| compound | system | functional | remark | result |
|---|---|---|---|---|
| cleavage of the Si-C bond in SiF3-CH2OH by aqueous F⁻, a cluster model for as-deposited and plasma-treated low-k dielectrics | 3 further explicit waters, etchant at 1 mol/L, associative path | PBE0-D3(BJ)/SMD//B3LYP-D4 | this method missed its lab check; no saddle was found, so a constrained structure stands in for it | Gibbs energy of the first transition state relative to the separated reactants (Si-F forms, 25 °C) 26.0 kJ/mol |
| the aqueous oxidation of the Si-H bond of Si(SiH3)2(OH)-H (a cluster model of silicon) by H2O2 | 3 further explicit waters, etchant at 1 mol/L, multistep oxidation | ωB97M-V/SMD//B3LYP-D4 | this method missed its lab check; in ωB97M-V/SMD it lies below a neighboring minimum, so is no barrier from that side | Gibbs energy of the first transition state relative to the separated reactants (Si-O forms and H transfer, 25 °C) 70.0 kJ/mol |
| aqueous Si–H oxidation of SiF3-H with ClO⁻ as the oxidizing agent | 3 further explicit waters, etchant at 1 mol/L, multistep oxidation | PBE0-D3(BJ)/SMD//B3LYP-D4 | this method missed its lab check; no saddle was found, so a constrained structure stands in for it | Gibbs energy of the first transition state relative to the separated reactants (Si-O forms, 25 °C) 31.9 kJ/mol |
| reaction of aqueous OH⁻ and N(CH3)4⁺ with Si(SiH3)F2-H that breaks its Si-H bond (a cluster representing silicon) | 3 further explicit waters, etchant at 1 mol/L, its parts already together, associative path | ωB97M-V/SMD//B3LYP-D4 | this method missed its lab check; no saddle was found, so a constrained structure stands in for it | Gibbs energy of the first transition state relative to the separated reactants (Si-O forms and H transfer, 25 °C) 28.7 kJ/mol |
| Hf–O bond cleavage of the Hf(OH)3–OAl(OH)2(H2O) cluster (a doped/mixed HfO2 model) by H2O2 in water, O–O bond retained | 3 further explicit waters, etchant at 1 mol/L, a path on which the metal first binds the new group | ωB97M-V/SMD//B3LYP-D4 | this method missed its lab check; includes the metal's uptake of water; the metal may hold too few waters; forms with a further bridge, which can be much lower, were left out | Gibbs energy of the first transition state relative to the separated reactants (Hf-O forms, 25 °C) -51.8 kJ/mol; Gibbs energy of the third transition state relative to the separated reactants (3 H transfers, 25 °C) -56.2 kJ/mol |
| the aqueous oxidation of the Si-Si bond of SiH(OH)2-SiH3 (a cluster model of silicon) by H2O2 with HF | 3 further explicit waters, etchant at 1 mol/L, its parts already together, multistep oxidation | PBE0-D3(BJ)/SMD//B3LYP-D4 | this method missed its lab check; in ωB97M-V/SMD it lies below a neighboring minimum, so is no barrier from that side | Gibbs energy of the first transition state relative to the separated reactants (Si-O forms and H transfer, 25 °C) 50.9 kJ/mol |
| aqueous cleavage of the Si-C bond of SiF3-CH=CH2 (a cluster model of a low-k film, as made or after a plasma) by HF | 3 further explicit waters, etchant at 1 mol/L, associative path | LC-ωPBE-D3(BJ)/SMD//B3LYP-D4 | this method missed its lab check; in ωB97M-V/SMD it lies below a neighboring minimum, so is no barrier from that side | Gibbs energy of the first transition state relative to the separated reactants (Si-F forms and H transfer, 25 °C) 34.5 kJ/mol |
| wet HF etch of the Si-O bond in Si(CH2CH2CF3)(CH3)2-OSiH3, a cluster representing a silylated oxide or low-k film | 3 further explicit waters, etchant at 1 mol/L, associative path | ωB97M-V/C-PCM//B3LYP-D4 | this method missed its lab check; in ωB97M-V/SMD it lies below a neighboring minimum, so is no barrier from that side | Gibbs energy of the first transition state relative to the separated reactants (Si-F forms and 2 H transfers, 25 °C) 118.1 kJ/mol; Gibbs energy of the second transition state relative to the separated reactants (Si-O breaks and 2 H transfers, 25 °C) 116.8 kJ/mol |
| Ge–Si bond cleavage in Ge(OH)F2-SiH3 (a cluster model of SiGe) by HF2⁻ in aqueous solution | 3 further explicit waters, etchant at 1 mol/L, associative path | LC-ωPBE-D3(BJ)/SMD//B3LYP-D4 | this method missed its lab check; no saddle was found, so a constrained structure stands in for it | Gibbs energy of the first transition state relative to the separated reactants (Ge-F forms, 25 °C) 32.1 kJ/mol |
| scission of the B–O bond in the borosilicate glass model cluster BF2-OSi(OH)3 by aqueous H2F3⁻ | 3 further explicit waters, etchant at 1 mol/L, associative path | ωB97M-V/C-PCM//B3LYP-D4 | this method missed its lab check; no saddle was found, so a constrained structure stands in for it | Gibbs energy of the first transition state relative to the separated reactants (B-O forms and 2 H transfers, 25 °C) 14.6 kJ/mol |
| Si–N bond-breaking reaction of Si(NHSiH3)2(OH)-NHSiH3 (a cluster representing silicon nitride) with F⁻ and NH4⁺ in water | 3 further explicit waters, etchant at 1 mol/L, its parts already together, associative path | LC-ωPBE-D3(BJ)/SMD//B3LYP-D4 | this method missed its lab check | Gibbs energy of the first transition state relative to the separated reactants (Si-F forms, 25 °C) 50.1 kJ/mol; Gibbs energy of the first intermediate relative to the separated reactants (adduct, 25 °C) 35.4 kJ/mol; Gibbs energy of the second transition state relative to the separated reactants (H transfer, 25 °C) 48.7 kJ/mol; Gibbs energy of the second intermediate relative to the separated reactants (adduct, 25 °C) 30.2 kJ/mol; Gibbs energy of the third transition state relative to the separated reactants (Si-N breaks, 25 °C) 36.6 kJ/mol |
| aqueous cleavage of the Si-As bond of SiF3-AsH2 (a cluster model of arsenic-doped silicon) by F⁻ | 3 further explicit waters, etchant at 1 mol/L, associative path | ωB97M-V/SMD//B3LYP-D4 | this method missed its lab check; no saddle was found, so a constrained structure stands in for it | Gibbs energy of the first transition state relative to the separated reactants (Si-F forms, 25 °C) 31.7 kJ/mol |